DFT results

(021)-oriented HfSnTe4 surface (Cmc21, #36) by r2SCAN+rVV10 -> γ_surf 0.26 J/m2